Within r2SCAN, monoclinic InB3N4 (Pm) is found to have an In-site bond length averaged over the 4 nearest neighbours of 2.131 Å. Within HSE06, monoclinic ordered In0.5Al0.5P0.25Sb0.5As0.25 (C2) is found to have an In-site bond length averaged over the 4 nearest neighbours of 2.697 Å. monoclinic SnPbInI7 (Cm) was studied in r2SCAN, where its In-site bond length averaged over the 4 nearest neighbours equals 2.916 Å. Within r2SCAN, monoclinic SrIn2O4 (C2) is found to have an In-site bond length averaged over the 4 nearest neighbours of 2.121 Å. Within HSE06, monoclinic K2InCoO4 (Cm) is found to have an In-site bond length averaged over the 4 nearest neighbours of 2.059 Å. Within r2SCAN, Cu2In2SeSTe2 (C2) is found to have an In-site bond length averaged over the 4 nearest neighbours of 2.694 Å. monoclinic ordered In0.75Al0.25Sb (Pm) was studied in r2SCAN, where its In-site bond length averaged over the 4 nearest neighbours equals 2.828 Å. monoclinic ordered Al0.5In1.5SSe2 (Cm) was studied in HSE06, where its In-site bond length averaged over the 4 nearest neighbours equals 2.581 Å.